Calculated properties

* low-density amorphous InGaZnO₄ (5.24 g/cm³), O atom (bonded to 2 Ga and 1 Zn; 2.85 Å from the defect) at an O vacancy holding one H (charge -1; as H on metal; the missing O was bonded to 2 Ga and 1 Zn; nearest metals Ga at 2.0 Å, Ga at 2.2 Å, In at 2.6 Å, Zn at 2.6 Å and Ga at 3.3 Å): r2SCAN (remark: not checked against measurements; a learned potential made the glass; it may ionize in a larger cell; metals trap two of the electrons, and in HSE06 such forms are almost never as stable as charge +1; without the cell's charged background, about 0.2 eV higher per unit of positive charge; with the core hole its sign may differ) initial-state O 1s core-level shift (CLS) from the mean O binding energy in the defect-free film -0.18 eV, change in the atom's initial-state O 1s binding energy on introducing the defect 0.17 eV